Simulation summary

corundum (Al2O3), (0001)-oriented surface, 6.5-Å-thick slab by PBE => E_vac − E_VBM 7.1 eV
CuCl, (110) film, about 9 Å thick, with F for the outermost Cl by HSE06 => E_vac − E_VBM 6.0 eV
wurtzite GaP [P63mc], (10-10) surface, 6.6 Å film by PBE0@PBE => E_vac − E_VBM 6.1 eV [observed: GaP (F-43m): ionisation energy = 6.05 eV]
Al1 Ga1 In1 N3(001) [P2_1], 4.9-Å-thick slab by PBE+D3 => E_vac − E_VBM 5.8 eV